First-principles data

formula & space group & system & method & remark & effective mass of electrons [m0] \\
\hline
cadmium mercury telluride CdHgTe$_2$ & P2$_1$/c & two-dimensional crystal, 3 layers & LDA & - & 0.14 \\
MgCdHgZnS$_4$ & I$\bar{4}$ & - & PBEsol & - & 0.15 \\
rubidium potassium zinc silicide RbKZnSi & Amm2 & - & HSE06 & - & 0.76 \\
calcium hafnium platinum oxide Ca$_4$HfPtO$_8$ & P2/m & - & LDA & - & 1.27 \\
KTlCl2 & R3m & - & BLYP & doubtful & 0.47 \\
Ag$_2$HgGeS$_3$Se & Cm & - & r²SCAN+SOC & - & 0.09 \\
In$_3$GaTeSe$_2$S & Pm & - & rev-vdW-DF2 & - & 0.08 \\
MgI2 & P3m1 & sheet, 4 layers & HSE06+D3 & - & 0.38 \\